Computed values

formula & space group & case & theory & remark & result & lab value \\
\hline
orthorhombic germanium monosulfide & Pnma & - & rev-vdW-DF2 & - & average electron effective mass 0.26 m_0 & - \\
MgSiTe3 & R3m & - & DFT (r2SCAN) & - & D(E) averaged from about 0.2 eV below to about 0.2 eV above E$_{F}$ 0.438 states/eV per atom & - \\
B1 cadmium sulfide & - & (110) surface, 13.3 Å slab & hybrid DFT (HSE06) & - & ionization energy 5.5 eV & CdS (phase not stated): ionisation energy 6.7 eV (single crystal, (110) face, 1x1 surface) \\
magnesium oxide & - & (110) surface, 4.5 Å slab & DFT (LDA) & - & conduction band minimum below the vacuum level 3.1 eV & MgO (rocksalt, Fm-3m): electron affinity 0.85 eV (300 K) \\
rhombohedral MoSeTe & R3m & - & PET-OMAD-S+D3(BJ) (machine-learned potential) & - & bulk modulus 89 GPa & - \\
zirconium carbide & - & (110) film, roughly 8 Å in thickness, outermost Zr sites occupied by Nb & r²SCAN+SOC & - & workfunction 4.2 eV & - \\
tetragonal WO3 & P4/ncc & (100) surface, 7.9 Å film & DFT (PBEsol) & - & conduction band minimum below the vacuum level 6.9 eV & WO3 (P21/c): electron affinity 6.4 eV \\
monoclinic MoN$_{2}$Ti$_{3}$ & C2 & - & optB88-vdW & - & D(E) averaged from about 0.4 eV below to about 0.4 eV above E$_{F}$ 0.717 states/eV per atom & - \\
1T-tin disulfide & - & sheet, 2 ML & PBE0@PBE & - & conduction band minimum below the vacuum level 4.8 eV & SnS2 (P-3m1): electron affinity 4.16 eV (single crystal, 300 K, slight surface contamination, possible band bending, XPS and IPES) \\
monoclinic BrCdS$_{2}$Sb & C2/m & (010) surface, 7.8 Å slab & WC & - & conduction band minimum below the vacuum level 4.2 eV & - \\
TiOHCl & Pmm2 & S substituting for Cl, 25% S & DFT (PBE) & - & lattice parameter along the a axis 3.064 Å; length of lattice vector b 3.060 Å; unit-cell edge length c 5.482 Å; mean distance between the dopant and its 4 nearest neighbours 2.307 Å; per-atom volume change ΔV/V$_{0}$ -0.968 % & - \\
Ca3CdO4 & P4/mmm & (110) surface, 11.9 Å film & DFT (r2SCAN) & - & conduction band minimum below the vacuum level 1.9 eV & - \\
monoclinic CoIrNi$_{2}$Si$_{4}$ & Pm & - & DFT (PBEsol) & - & D(E) averaged from about 0.4 eV below to about 0.4 eV above E$_{F}$ 0.346 states/eV per atom & - \\
trigonal BaCd$_{2}$P$_{2}$ & P$\bar{3}$m1 & (10$\bar{1}$1) surface, 3.4 Å slab & DFT (r2SCAN) & - & surface energy per unit area 0.5 J/m^2 & - \\
chalcopyrite silver gallium sulfide & I$\bar{4}$2d & (110) surface, 10.0 Å slab & PBE+D3(BJ) & doubtful: it includes the strain energy of another functional's geometry & surface energy per unit area 0.6 J/m^2 & - \\
tetragonal Cd$_{2}$MgTe$_{4}$Zn & I$\bar{4}$ & - & DFT (LDA) & - & V/N 31 Å³/atom & - \\
LuNbO4 & P2/c & - & DFT (PBE) & - & E$_{form}$ -3.2 eV atom⁻¹ & - \\
trigonal Ga$_{5}$InP$_{6}$ & P3m1 & Cd dopant on a Ga site (site 3 of 5), sublattice concentration 1/15 & DFT (r2SCAN) & - & ΔE$_{sub}$ 1.4 eV & - \\
rhombohedral GaIn$_{2}$N$_{4}$Sc & R$\bar{3}$m & (11$\bar{2}$0) surface, 4.8 Å slab & DFT (PBEsol) & - & workfunction 4.3 eV & - \\
PbSn4Se5 & I4/mmm & As substituting for Se (next to 4 Pb and 2 Sn), 20% As & DFT (PBEsol) & - & calculated energy gap between occupied and unoccupied states 0.000 eV & - \\
cubic CoRu$_{2}$Sn & Fm$\bar{3}$m & (110) surface, 8.8 Å slab & DFT (PBE) & - & average distance from each atom to its closest neighbor 2.571 Å; film thickness (nucleus to nucleus) 7.183 Å; min. internuclear distance 2.525 Å & - \\
rhombohedral PbSe$_{3}$Ti & R3m & - & rev-vdW-DF2 & - & D(E) averaged from about 0.4 eV below to about 0.4 eV above E$_{F}$ 0.455 states/eV per atom & - \\
monoclinic B$_{2}$MoP$_{2}$Ta$_{2}$W$_{3}$ & Pm & - & DFT (LDA) & - & D(E) averaged from about 0.4 eV below to about 0.4 eV above E$_{F}$ 0.475 states/eV per atom & - \\
calcium oxide & - & (110) surface, 13.3 Å slab & vdW-DF & - & conduction band minimum below the vacuum level 0.8 eV & CaO (Fm-3m): electron affinity 0.8 eV (approximate) \\
rhombohedral BiSbTe$_{3}$ & R3m & - & PBE+D3(BJ) & - & V/N 33 Å³/atom & - \\
orthorhombic O$_{4}$TaV & Cmmm & (100) surface, 9.8 Å slab & DFT (PBEsol) & - & magnetic moment 0.3 μ_B/atom & - \\
K2HgO2 & I4/mmm & (110) surface, 8.3 Å film & HSE06@PBE & - & ionization energy 5.5 eV & - \\
GeSiO4 & C2221 & - & DFT (PBEsol) & - & V/N 15 Å³/atom & - \\
orthorhombic AlInN$_{4}$Sc$_{2}$ & Pmmm & - & DFT (PBE) & - & average electron effective mass 0.26 m_0 & - \\
hexagonal NaNbO$_{2}$ & P6$_{3}$/mmc & (11$\bar{2}$0) surface, 4.5 Å slab & revPBE & doubtful: it includes the strain energy of another functional's geometry & surface energy per unit area 1.6 J/m^2 & - \\
tetragonal AlNiRuTa & P4mm & (110) surface, 8.4 Å slab & DFT (PBEsol) & - & workfunction 4.5 eV & - \\
orthorhombic Al$_{2}$LaO$_{6}$Y & Imm2 & Cd dopant on an Al site, sublattice concentration 1/8 & DFT (r2SCAN) & - & calculated largest energy gap near the Fermi level 4.394 eV; calculated energy gap between occupied and unoccupied states 0.000 eV & - \\